Computed values

Crystal & Method & Distance to the nearest W atom (at its lowest site) [Å] & Height above the clean surface's outermost atom (at its lowest site) [Å] & Bader charge (at its lowest site) [e] & Magnitude of its Hirshfeld spin moment (at its lowest site) [μB] \\
\hline
Au adatom on W(211) & PBEsol & 2.64 & 1.39 & -0.65 & 0.00 \\